Task: estimate the r2SCAN+rVV10 result for wurtzite Ga₀.₇₅Sc₀.₂₅N alloyed with In at 12.5% of the cation sites (fully relaxed, single Ga₃₀Sc₁₂In₆N₄₈ SQS).
Answer: mean Born effective charge of N (perpendicular to c) -2.79 e and mean Born effective charge of N (along c) -2.94 e

Q: What does r2SCAN with HSE06 band edges give for interstitial Ar in wurtzite GaN (space group P63mc) (remark: the carriers may be the host's own; a lower state may be missing; such peaks were too low in GaN)?
A: The emission peak if radiative (electron capture at charge +1) is 0.82 eV.

Q: What does RPBE//rev-vdW-DF2 give for COOH(ads) → CO₂(ads) + H(ads) on Mo(110) at an O precoverage of 10.7 nm⁻² (1.12 nm² of surface per periodic cell) (remark: the layer rearranges into a lower form than its reference; the layer has a lower arrangement that the search missed; the barrier may be far too high, as the path may not begin at the reactant's lowest pose; the layer rearranges into a higher form than its reference, and a lower one may exist)?
A: The reverse activation barrier from the separately adsorbed products is 1.43 eV.

Q: What does rev-vdW-DF2 give for the band of the bend of CH bonded to three C (mixed with the umbrella of CH3 bonded to Si; 7 modes per cell) at the reacting site after the step C-H* + SiMe3(NMe2) → C-SiMe3* + HNMe2 on diamond (111) slab with every top-layer C capped by a single H (cell covering 0.9 square nanometres) (remark: not checked against measurements; the product may have lower forms)?
A: The infrared intensity (per cell, field normal to the surface) is 11 km/mol.

Task: estimate the DFT-PBEsol result for Sr and Ti co-doped wurtzite GaN (4.17% and 4.17% of cation sites, respectively) (zero stress, one Ga₄₄Sr₂Ti₂N₄₈ special quasirandom structure (SQS), single-domain) (remark: not checked against measurements).
Answer: piezoelectric constant e33 0.81 C/m², piezoelectric constant e31 -0.39 C/m², piezoelectric constant e15 -0.29 C/m² and piezoelectric constant e31,f of a clamped film -0.63 C/m²

Q: What does RPBE on r2SCAN geometries give for Re_W substitutional defect in amorphous W₂N (averaged over sites) (remark: not checked against measurements; a learned potential made the glass)?
A: The substitution energy (against bulk Re and bulk W) is 0.03 eV.

Task: estimate the HISS result for a Mg atom occupying a Si lattice site complexed with a missing N atom (Mg_Si–v_N) in β-trisilicon tetranitride (space group P6₃/m) (N site, CN = 3 (Si), d_avg = 1.73 Å, M = 0 μB (q = +1), 1 μB (q = 0)) (remark: one charge is never the lowest (negative U); such values missed their lab check).
Answer: vertical emission energy if radiative (electron capture at charge +1) 2.21 eV, vertical photoionization energy (electron release from charge 0) 6.26 eV, vertical emission energy if radiative (hole capture at charge 0) 0.36 eV and vertical photoionization energy (hole release from charge +1) 4.42 eV

Q: What does r2SCAN-D4//ωB97X-D3(BJ) give for the gas-phase dissociative ionization e⁻ + SiMe2(NC4H8) → SiMe2 + NC4H8⁺ (rearranged) + 2 e⁻ (ligand: pyrrolidino) (remark: not checked against measurements)?
A: The thermochemical threshold energy at 0 K is 8.33 eV.

Q: What does RPBE//r2SCAN+rVV10 give for the reaction C3H7O* → C3H6 + O* + H* at a full inhibitor layer of isopropanol (bound by iPrOH → C3H7O* + ½ H2; 3.8 per nm²) on bare ruthenium(0001) (cell footprint 1.57 nm²) (remark: r2SCAN+rVV10 missed its lab check on layers' densities and losses; the saddle may be that of another motion)?
A: The activation barrier is 1.05 eV.

Task: estimate the LAK on r2SCAN geometries result for an O atom (neighbours Ga at 1.90 Å (which has 4 O), Ga at 2.06 Å (5 O), In at 2.32 Å (5 O), In at 2.32 Å (5 O); 2.76 Å from the defect) at an O vacancy holding one H (charge +1; as H on metal; the missing O was bonded to 3 In and 1 Zn; nearest metals Zn at 1.8 Å, In at 2.1 Å, In at 2.4 Å, In at 2.5 Å and Ga at 3.6 Å) in amorphous InGaZnO4 (remark: such values missed their lab check; a learned potential made the glass).
Answer: quadrupole coupling C_Q of ¹⁷O 2.42 MHz and field-gradient asymmetry η 0.47

Q: What does harmonic transition-state theory on RPBE//rev-vdW-DF2 give for the reaction Al(CH₃)₂Cl* + CuCl* → Al(CH₃)₂Cl₂* + Cu* on the Al-terminated θ-CuAl₂(001) surface (remark: further bonds break past the saddle)?
A: The log10 of the forward rate constant in s⁻¹ (200 °C, per site at unit coverages) is 4.4, the log10 of the forward rate constant in s⁻¹ (300 °C, per site at unit coverages) is 5.7 and the log10 of the forward rate constant in s⁻¹ (400 °C, per site at unit coverages) is 6.6.

Q: What does r2SCAN+rVV10 give for the reaction HfCl4 → HfCl3* + Cl* at a full inhibitor layer of butanethiol (bound by BuSH → C4H9S* + H*; 5.1 per nm²) on bare C54-TiSi₂(001) slab (cell footprint 1.57 nm²) (remark: an unconfirmed saddle; the inhibitors move aside, over an unknown barrier; the slab has a lower form)?
A: The reacting Hf-Cl distance at the transition state is 3.29 Å, the reacting Hf-Ti distance at the transition state is 3.53 Å and the reacting Cl-Ti distance at the transition state is 2.41 Å.

Q: What does RPBE-D3//r2SCAN+rVV10 give for benzene adsorbed on amorphous Al2O3 with 7.2 OH per nm² (not dissociated, surface concentration 0.90E14 cm-2) (remark: not checked against measurements; one small patch, and a learned potential made the glass; the surface is metastable, as it has a lower form)?
A: The adsorption energy (negative if bound) is -0.71 eV.

Task: estimate the ωB97M(2)//PBE0-D3(BJ) result for the gas-phase reaction Si(NMe2)(OMe)3 → SiH(OMe)3 + MeN=CH2 (remark: not checked against measurements; a structure keeps a stray imaginary mode).
Answer: activation enthalpy at 298 K (one step) 332.1 kJ/mol

Task: estimate the r2SCAN+rVV10 result for an unsupported 8-cation-layer (010) slab cleaved from ferroelectric o-Hf₀.₅Zr₀.₅O₂ (Pca21) (polar axis along c, alternating Hf and Zr planes, clean surfaces) (remark: not checked against measurements; the k-mesh can miss a band edge).
Answer: electron affinity (from the bulk band edge, mean of both faces) 3.11 eV

Q: What does DFT-PBEsol give for the band of the umbrella of CH3 bonded to O (3 modes per cell) at the reacting site after the step O-H* + Hf(OMe)4 → O-Hf(OMe)3* + MeOH on alpha-cristobalite SiO₂ (101) surface carrying 4.9 × 10¹⁴ single silanols/cm² (cell covering 1.6 square nanometres) (remark: such values missed their lab check in r2SCAN+rVV10; the product may have lower forms)?
A: The harmonic wavenumber (intensity-weighted mean) is 1408 cm-1.

Task: estimate the ωB97M-V/SMD//B3LYP-D4 result for the aqueous cleavage of the Si-O bond of SiF3-OSi(OH)3 (a cluster model of SiO2) by H2SO4 (3 further explicit waters, etchant at 1 mol/L, its parts already together, associative path) (remark: this method missed its lab check; no saddle was found, so a constrained structure stands in for it).
Answer: Gibbs energy of the first transition state relative to the separated reactants (Si-O forms, 25 °C) 36.6 kJ/mol

Task: estimate the ωB97M-V//ωB97X-D3(BJ) result for the gas-phase dissociative ionization e⁻ + GaMe2(OSiH3) → GaMe2 + SiH3O⁺ (rearranged) + 2 e⁻ (remark: not checked against measurements).
Answer: thermochemical threshold energy at 0 K 11.01 eV

Q: What does ωB97X-D3(BJ) give for gaseous CHBrI⁺ (singlet, cation of: bromoiodomethyl radical)?
A: The Hirshfeld charge on the C atom is 0.06 e, the Hirshfeld charge on the H atom is 0.13 e, the Hirshfeld charge on the Br atom is 0.35 e and the Hirshfeld charge on the I atom is 0.47 e.

Task: estimate the DFT-PBEsol result for the Σ25 [001](430) symmetrical tilt grain boundary in face-centered cubic copper (remark: the same calculation in r2SCAN missed its lab check; may depend on the cell's size).
Answer: grain boundary energy 0.731 J/m²

Q: What does RPBE on rescaled r2SCAN geometries give for the V_Ti–C complex in titanium monosilicide (space group Pnma) (remark: not checked against measurements)?
A: The log10 of the vacancies per host atom needed to trap half of the C (100 °C) is -6.0, the log10 of the vacancies per host atom needed to trap half of the C (400 °C) is -3.3 and the log10 of the vacancies per host atom needed to trap half of the C (800 °C) is -2.1.

Task: estimate the scalar-relativistic r2SCAN result for a two-atom system of uncharged In and Hf in free space (lowest electronic state found, positive when Hf carries the partial positive charge).
Answer: dipole moment (2.6 Å apart) 0.92 D

Task: estimate the DFT-PBEsol result for polar Pca2₁ ZrO₂ with cation-site fractions of 3.12% Al and 3.12% Ta (fully relaxed, single Zr₃₀AlTaO₆₄ SQS) (remark: not checked against measurements).
Answer: lattice constant a 5.255 Å, lattice constant b 5.033 Å and lattice constant c 5.058 Å

Q: What does CCSD(T)//ωB97X-D3(BJ) give for the reaction CaBr(g) → Ca(g) + Br(g) (remark: not checked against measurements)?
A: The bond dissociation energy at 0 K is 3.47 eV.

Q: What does HSE06 + Boltzmann transport with a constant relaxation time give for LiCa₂Ge₃ (space group Pnnm) (at the r2SCAN equilibrium geometry, lattice constants ordered c < a < b) (remark: the same calculation in r2SCAN missed its lab check on Hall coefficients for a constant mean free path; so anisotropic that a polycrystal's value can lie far from the mean; numerically unsure, as it hardly conducts in one direction)?
A: The ordinary weak-field Hall coefficient at 295 K (negative if electron-like) (field along a) is 4.01 ×10⁻¹⁰ m³/C, the ordinary weak-field Hall coefficient at 295 K (negative if electron-like) (field along b) is 12.7 ×10⁻¹⁰ m³/C, the ordinary weak-field Hall coefficient at 295 K (negative if electron-like) (field along c) is 12.5 ×10⁻¹⁰ m³/C and the ordinary weak-field Hall coefficient at 295 K (negative if electron-like) (averaged over directions) is 9.75 ×10⁻¹⁰ m³/C.

Task: estimate the ωB97M-V/C-PCM//B3LYP-D4 result for the aqueous cleavage of the Si-N bond of Si(OSiH3)3-NHSiH3 (a cluster model of silicon oxynitride) by water (helped by H3PO4) (3 further explicit waters, etchant at 1 mol/L, associative path) (remark: this method missed its lab check).
Answer: Gibbs energy of the product complex relative to the separated reactants (25 °C) -10.6 kJ/mol

Q: What does DFT (r2SCAN) give for rock-salt AlN doped with 33.3 at.% Lu (cation basis) (fully relaxed, single Al₃₂Lu₁₆N₄₈ SQS) (remark: the same calculation in r2SCAN+rVV10 missed its lab check)?
A: The energy relative to the wurtzite phase is 297.7 meV per formula unit.

Task: estimate the harmonic transition-state theory on RPBE//rev-vdW-DF2 result for the reaction Mo(N(CH3)2)3(NH3)* → Mo(N(CH3)2)3* + NH3* on Mo/N-terminated β-Mo2N(001).
Answer: log10 of the forward rate constant in s⁻¹ (200 °C) 10.3, log10 of the forward rate constant in s⁻¹ (300 °C) 10.8 and log10 of the forward rate constant in s⁻¹ (400 °C) 11.2

Task: estimate the RPBE//rev-vdW-DF2 result for the reaction Ti(NH)I4* → Ti(HI)NI3* on N/Ti-terminated TiN(100) (remark: this method puts whole depositions too far uphill).
Answer: reaction energy (each species adsorbed separately) 1.16 eV

Q: What does LAK on r2SCAN geometries give for a Ga atom (bonded to 4 O at 1.81 to 1.90 Å) (the lower in coupling of 2 such) in amorphous Ga2O3 (defect-free, quenched sample 1) (remark: such values missed their lab check; a learned potential made the glass)?
A: The quadrupole coupling C_Q of ⁷¹Ga is -22.5 MHz.

Task: estimate the DD-r2SCAN result for a missing O atom (v_O) in wurtzite beryllia (minimum-energy configuration at every charge state) (remark: not checked against measurements).
Answer: lowest principal value of the elastic dipole (positive if it expands the crystal) (charge +2, Fermi level at the valence band top) 5.1 eV, middle principal value of the elastic dipole (positive if it expands the crystal) (charge +2, Fermi level at the valence band top) 5.1 eV and highest principal value of the elastic dipole (positive if it expands the crystal) (charge +2, Fermi level at the valence band top) 14.0 eV

Task: estimate the HSE06 on r2SCAN geometries result for a Ga atom (bonded to 4 O; to 5 O without the defect; 2.51 Å from the defect) at interstitial H (charge -1; as a hydroxyl; nearest metals Ga at 2.5 Å, In at 2.6 Å, Ga at 2.7 Å, In at 2.7 Å and In at 3.5 Å) in amorphous In-Ga-O with In:Ga = 1:2 (remark: such values missed their lab check; a learned potential made the glass; metals trap two of the electrons, and in HSE06 such forms are almost never as stable as charge +1; includes a lasting rearrangement of the glass).
Answer: quadrupole coupling C_Q of ⁷¹Ga 26.4 MHz